Calculated properties

| compound | space group | case | method | result | experiment |
|---|---|---|---|---|---|
| orthorhombic ordered Ga₀.₅Al₀.₅N | #26 | - | r²SCAN | shear modulus G 122 GPa; E 306 GPa | - |
| galena (lead(II) sulfide) | #225 | (210) face | r²SCAN | surface energy γ 0.28 J m-2 | - |
| orthorhombic calcium zirconate | - | - | r²SCAN | mass per unit volume 4.62 g/cm³; energy above the lowest-energy combination of other phases -20 meV atom⁻¹; cohesive energy of the solid 6.85 eV/atom | density 4.621 g/cm³ (perovskite type, X-ray cell volume) |
| triclinic sodium tetratellurite (Na₂Te₄O₉) | #2 | - | r²SCAN | net spin moment 0.00 μB/atom | - |
| AlB2-type scandium diboride | #191 | (112̄2) face | r²SCAN | surface energy γ 2.72 J m-2 | - |
| rhombohedral B2 H8 Na3 | #166 | - | r²SCAN | shear modulus G 7 GPa; E 18 GPa | - |
| FeSi-type osmium monosilicide | - | - | r²SCAN | shear modulus G 88 GPa; E 234 GPa | - |
| monoclinic Cr1 Cu2 Te3 | #12 | - | r²SCAN | K0 42 GPa | - |
| HfCo | Pm-3m | - | r²SCAN | mass per unit volume 12.46 g/cm³; energy above the lowest-energy combination of other phases 68 meV atom⁻¹; cohesive energy of the solid 5.89 eV/atom; density of states at the Fermi level 0.49 per eV per atom | - |
| tetragonal Hf15 O32 Si1 | #115 | (101) face | r²SCAN+rVV10 | surface energy γ 1.58 J m-2 | - |
| NaBH4 | Pnma | - | the RPA on a reaction (on r²SCAN's orbitals) | average E_des for full H₂ desorption at the RPA level 1.07 eV per molecule | - |
| cubic Mg1 Pt1 | #198 | - | r²SCAN | energy release (−ΔE) on reactive uptake of N₂ 0.15 eV per molecule; first-step N₂ uptake by mass 2.8 % | - |